Q: What does ωB97M-V//r²SCAN+rVV10 give for amorphous Ta2O5 bearing 4.7 OH per nm², with adsorbed HF (undissociated, 0.79 molecules/nm²) (remark: not checked against measurements; one small patch, and a learned potential made the glass; the surface is metastable, as it has a lower form)?
A: The ΔE_ads (negative means binding) is -0.81 eV.